DFT results

KGaBr₆ (P1, no. 1), [001] axis strained uniaxially by -2%
functional: r2SCAN meta-GGA
remark: doubtful
direction-averaged hole mass mh (harmonic mean): 2.754 mₑ

Pt₄Cu₂InGa (P4/mmm, no. 123)
functional: PET-MAD-S 1.6 (machine-learned potential)
lowest optical-branch frequency at the BZ center (negative for an imaginary mode): 24.74 1/cm